compound & system & theory & remark & quadrupole interaction constant C_Q of the ⁷¹Ga nucleus [MHz] \\
\hline
amorphous InGaZnO$_{4}$ with a low mass density of 5.24 g cm⁻³ & Ga atom (bonded to 4 O at 1.82 to 1.87 Å) (the higher in coupling of 2 such), pristine, quenched model 8 & LAK on r²SCAN geometries & such values missed their lab check; a learned potential made the glass & 7.1 \\